At the rev-vdW-DF2 on r2SCAN+rVV10 geometries level, the reaction Si-F + H2 → Si-H + HF of one molecule with one Si-F bond in fluorinated silicate glass (SiOF) containing 7 at.% F (Si₃₆F₈O₆₈ cell) (at one 1.58 Å bond picked as typical, with the attacked Si bonded to F at 1.58, O at 1.61, O at 1.61 and O at 1.61 Å, and the leaving F to 1 Si) (remark: barely checked against measurements; the glass is a bond-switching model; probably about 0.2 eV too low, to judge by coupled cluster on molecules) shows an energy of the transition state with respect to the separated reactants (free molecule and glass) of 2.47 eV and an ETS − E(lowest state of the molecule beside the bond) of 2.59 eV.
According to r2SCAN+rVV10, rutile TiO2 with 1 Ga for Ti and 1 Ta for Ti in 16 formula units (lowest arrangement found, stress-free, space group Fmmm, the ideal rutile cell's axes a ≤ b) (remark: this method missed its lab check; undoped rutile TiO2 comes out much too soft) has a soft phonon frequency for polarization along a of 52 cm^-1, a soft TO mode frequency for E ∥ b of 52 cm^-1, a polar soft-mode frequency ωSM along c of 65 cm^-1, a relative contribution of the soft mode to the lattice dielectric constant along a of 0.29, a ratio of the soft-mode dielectric strength to the ionic permittivity along b of 0.29 and a fraction of the c-axis ionic permittivity due to the soft mode of 0.31.